Simulation summary

dicobalt hexacarbonyl tert-butylacetylene adsorbed on Ge(100)-(2×1), with one Cl on each dimer atom, molecularly adsorbed at 0.78 per nm²; r²SCAN+rVV10; shortest non-bonded adsorbate H to surface Cl distance 2.85 Å